Task: estimate the DFT-r2SCAN result for an In atom (neighbours O at 2.02, 2.05, 2.10 and 2.13 Å; H at 2.25 Å; nearest metal Zn at 2.97 Å; 2.25 Å from the defect) at an O vacancy with one H 2.5 Å away (charge 0; as H on metal; the missing O was bonded to 3 In and 1 Zn; the metals nearest to the vacant site are In at 2.0 Å, In at 2.4 Å, In at 2.5 Å, In at 2.5 Å and Zn at 3.7 Å) in indium zinc oxide (amorphous, 5 In per 1 Zn) (remark: a learned potential made the glass; it may ionize in a larger cell; this form is never the stable one in HSE06).
Answer: spin-up minus spin-down s-electron count in the atomic PAW sphere 0.002 electrons, atomic p spin population (PAW sphere) 0.002 electrons and spin-up minus spin-down d occupation in the atom's PAW sphere 0.003 electrons

Q: What does DFT-HSE06 give for a complex of zirconium-site lanthanum and zirconium-site lanthanum in HfZrO4 (Pc, #7) (polar orthorhombic phase, Hf and Zr in alternate (001) planes, charge -1, spin 1/2, about C1 symmetry, nucleus: La with 8 O at 2.30 to 2.85 Å, part of the defect, 2.3 Å from the atom with the most spin) (remark: this charge is never the stable one)?
A: The Voronoi atomic spin population ρ is 0.032 electrons, the site-projected net spin of s character (PAW sphere) is 0.004 electrons, the PAW-sphere p spin population of the atom is 0.020 electrons, the atomic d spin population ρd (PAW sphere) is 0.006 electrons and the f component of the site's PAW-sphere spin magnetisation is 0.005 electrons.

Q: What does rev-vdW-DF2 give for the reaction TiF4(g) + 1/2 H2(g) + NH3(g) → TiN(s) + 4 HF(g) (remark: this method missed its lab check, putting depositions too far uphill)?
A: The electronic reaction energy ΔEr is 2.73 eV, the reaction free energy at 200 °C with each gas at 1 bar is 1.85 eV, the reaction free energy at 300 °C with each gas at 1 bar is 1.68 eV and the reaction free energy at 400 °C with each gas at 1 bar is 1.50 eV.

Task: estimate the PBEsol on rescaled r²SCAN geometries result for P bound to a monovacancy in Ta (Im-3m, #229) (P at a site neighboring 14 Ta) (remark: not checked against measurements).
Answer: binding energy of interstitial phosphorus to the vacancy excluding ZPE (positive for attraction) 4.21 eV and P–vacancy binding energy (relative to interstitial P, positive for attraction, with r2SCAN ZPE correction) 4.27 eV

Q: What does DFT-HSE06 give for interstitial H near the interface of pseudomorphic Si on Si0.75Ge0.25(001) (d = 4.1 Å into Si from interface 1, 2-fold Si coordination for q = +1, 1-fold for q = -1) (remark: one site in one model; a metastable level; this method missed its lab check)?
A: The Franck–Condon (vertical) charge transition level, 0 → +1, above the Si0.75Ge0.25 valence band edge is 0.64 eV, the lattice relaxation energy following the vertical 0 → +1 transition is 0.05 eV and the total mass-weighted displacement, +1/0 is 0.8 amu^½ Å.

Q: What does r²SCAN+rVV10 give for the reaction O-H* + SiH3(NsBu2) → O-SiH2(NsBu2)* + H2 (first ligand exchange; NsBu2 = di-sec-butylamido) on α-cristobalite SiO2(101) with a single-silanol density of 4.9 nm⁻² (lateral cell size 1.63 nm²)?
A: The final-state Si–O bond length (new bond) is 1.65 Å.

Q: What does rev-vdW-DF2 with spin-orbit coupling give for a bilayer of H-MoSTe (S-Mo-Te from the bottom) in AbA BaB stacking (stacking written from the bottom layer up, anion sites capitalized) (remark: not checked against measurements; rough, as the gap is nearly or fully closed)?
A: The calculated Eg is 0.00 eV.

Task: estimate the DFT-r2SCAN result for an O atom (bonded to 3 In and 1 Ga; 3.32 Å from the defect) at an O vacancy with one H 2.6 Å away (charge -1; as H on metal; the missing O was bonded to 2 In and 1 Ga; the metals nearest to the vacant site are In at 1.4 Å, In at 1.9 Å, Ga at 2.2 Å, In at 3.4 Å and In at 3.4 Å) in indium gallium oxide (amorphous, 2 In per 1 Ga) (remark: not checked against measurements; a learned potential made the glass; metals trap two of the electrons, and in HSE06 such forms are almost never as stable as charge +1; without the cell's charged background, about 0.2 eV higher per unit of positive charge; with the core hole its sign may differ).
Answer: initial-state chemical shift of the O 1s binding energy from its mean in the defect-free film 0.46 eV and initial-state O 1s core-level shift (CLS) from the same atom's binding energy in the pristine structure 0.27 eV